When the (010) surface of Ca2HfPbO6 (P21/c) (11.6 Å film) is calculated with HSE, the electron affinity is 3.76 eV.
We ran BEEF-vdW on the neutral point defect Lu<sub>Sc</sub> in a sheet of LuScS<sub>2</sub>Br<sub>2</sub> (36-atom cell) (remark: doubtful) and found that its electron affinity is 4.62 eV.
When InB<sub>4</sub>Sb<sub>5</sub>(100) surface (Imm2) (7.5 Å film) is calculated with GGA-PBEsol, the electron affinity is 4.44 eV.
When ScAg<sub>2</sub>InO<sub>4</sub>(10-10) surface (P-3m1) (14.0 Å film) is calculated with HSE12s, the electron affinity is 4.06 eV.
We ran mBEEF on a two-dimensional crystal of ScSbSe<sub>2</sub>Te (Cm) (2 layers) (remark: doubtful) and found that its electron affinity is 4.66 eV.
When a two-dimensional crystal of SnGeSSe<sub>3</sub> (Cm) (2 layers) is calculated with vdW-DF2 (remark: doubtful), the electron affinity is 5.84 eV.
We ran OFR2 on Ca<sub>3</sub>Ag<sub>2</sub>F<sub>8</sub>(100) surface (P2/m) (20.0 Å film) and found that its electron affinity is 3.47 eV.
We ran HISS on a sheet of In3Ga3SSe5 (Cm) (2 layers) (remark: doubtful) and found that its electron affinity is 3.93 eV.
We ran DFT-LDA on InAl<sub>2</sub>N<sub>3</sub>(010) surface (Cc) (4.9 Å film) and found that its electron affinity is 4.32 eV.
We ran HSE06+D3(BJ) on a free-standing 2D crystal of Zr2SSeTe2 (Pm) (N = 4 layers) (remark: doubtful) and found that its electron affinity is 4.80 eV.
We ran HSEsol on AgAlSe<sub>2</sub>(11-20) surface (P3m1) (5.6 Å film) and found that its electron affinity is 3.74 eV.
When Lu<sub>2</sub>Zr<sub>2</sub>O<sub>7</sub>(010) surface (C2/m) (9.2 Å film) is calculated with HISS, the electron affinity is 1.99 eV.
We ran HSE on MgPb<sub>3</sub>S<sub>2</sub>Se<sub>2</sub>(11-20) surface (R3m) (6.2 Å film) and found that its electron affinity is 3.73 eV.
We ran HSE on MgCu<sub>2</sub>Se<sub>2</sub>(11-20) surface (R-3m) (3.9 Å film) and found that its electron affinity is 3.23 eV.
We ran PBEsol+D3 on LaBiO<sub>2</sub>Se(010) surface (P2<sub>1</sub>/m) (8.1 Å film) and found that its electron affinity is 1.99 eV.
We ran SCAN+rVV10 on MgPb<sub>2</sub>SSe<sub>2</sub>(11-20) surface (P3m1) (10.2 Å film) and found that its electron affinity is 3.52 eV.
When In<sub>2</sub>AsBi(110) surface (I-42d) (4.6 Å film) is calculated with r²SCAN, the electron affinity is 3.53 eV.
We ran GGA-PBEsol on the (100) surface of W2RuSe4 (P-1) (13.1 Å film) and found that its electron affinity is 4.27 eV.
We ran rVV10 on an isolated sheet of SiSbTe3 (R-3, #148) (layer number N = 1) and found that its electron affinity is 4.15 eV.
We ran r²SCAN on BeCd<sub>2</sub>ZnS<sub>4</sub>(11-20) surface (R3m) (3.8 Å film) and found that its electron affinity is 3.47 eV.
We ran r²SCAN on a film with its surfaces parallel to the (100) planes of KAuBr<sub>3</sub> (about 11 Å thick (on the ordered crystal's own axes), with I for the outermost Br) and found that its electron affinity is 5.02 eV.
When MgScGa(110) surface (F-43m) (9.0 Å film) is calculated with DFT-LDA, the electron affinity is 3.89 eV.
When CaMg<sub>2</sub>AsSb(11-20) surface (P3m1) (6.7 Å film) is calculated with MS-PBEl, the electron affinity is 3.20 eV.
When the (100) surface of Al3PAs2 (C2) (5.9 Å film) is calculated with optPBE-vdW, the electron affinity is 5.13 eV.